r2SCAN run on Al2GeZr (I4/mmm) finished: C13 = 45.46 GPa, C33 = 206.8 GPa, C44 = 64.08 GPa, polycrystalline Poisson's ratio ν (Hill average) = 0.228, longitudinal wave speed c_L in a polycrystal = 6.401 km s⁻¹, v_t (polycrystal) = 3.801 km s⁻¹
WC run on rock-salt magnesium selenide (Fm-3m), +1.2% uniaxial strain along [001] finished: theoretical direct band gap = 2.378 eV [experimental value: unstrained MgSe (zincblende, F-43m): band gap = 4.0 eV]
PBEsol run on L12 Pt3V, +3% uniaxial strain along [001], other dimensions held finished: density of states within about 0.2 eV of the Fermi energy = 1.121 states/eV per atom, average v_F = 2.396 10⁵ m/s, spin polarization around the Fermi energy = 74.56 %, maximum spin magnetic moment on a single atom = 1.455 Bohr magnetons, energy relative to the unstrained structure = 15.38 meV per atom, stress along the uniaxial loading direction (positive for tension) = 10.92 GPa [experimental value: unstrained Pt3V (phase not stated): ordered moment = 1 μB (for V, 1.7 K, atomically ordered)]
r2SCAN run on CoIn2Zr6 (P-62m) finished: enthalpy of formation = -0.31 eV/atom
PBEsol run on AsCaCu2Si (I4mm) finished: in-plane ρλ product = 17.32 10⁻¹⁶ Ω m², ρλ figure of merit for c-axis transport = 22.56 10⁻¹⁶ Ω m², polycrystalline Poisson's ratio ν (Hill average) = 0.253, longitudinal wave speed c_L in a polycrystal = 5.529 km s⁻¹, v_t (polycrystal) = 3.179 km s⁻¹, Debye temperature from elastic constants = 414.4 K
rVV10 run on digallium tritelluride (Ga2Te3) (R-3m), on the lattice of In2Te3 (remark: without LO-TO splitting) finished: ω_max(Γ) = 139 1/cm
optB88-vdW run on FeRh2Zr3 (P4/mmm) finished: total magnetic moment per atom = 0.11 μ_B/atom
HSE06 run on Ru7Co (Fm-3m) finished: average volume per atom = 12.9 A^3/atom
SevenNet-0 (machine-learned potential) run on Rb2BiSbO4 (C2) finished: Hill-averaged shear modulus G_H = 12.34 GPa, isotropic Young's modulus in the Voigt–Reuss–Hill (VRH) scheme = 30.86 GPa, maximum phonon frequency at Γ (simulation cell) = 570.9 1/cm, mixing enthalpy with respect to C2/c RbSbO2 and C2/c RbBiO2 = 2.472 meV per atom, polycrystalline Poisson's ratio ν (Hill average) = 0.250, longitudinal wave speed c_L in a polycrystal = 2.671 km s⁻¹
PBEsol run on RhRuSi2Sr2 (P-4m2) finished: lowest zone-center optical phonon frequency (negative if imaginary) = 104.5 1/cm
PBEsol run on Ag2At6CuLi3 (P31m) finished: enthalpy of formation = -0.65 eV/atom
PET-MAD-S 1.6 (machine-learned potential) run on YCu2Al (R-3m) finished: Hill-averaged shear modulus G_H = 43.83 GPa, isotropic Young's modulus in the Voigt–Reuss–Hill (VRH) scheme = 110.7 GPa, C11 = 173.6 GPa, C12 = 54.35 GPa, C13 = 54.70 GPa, C33 = 78.42 GPa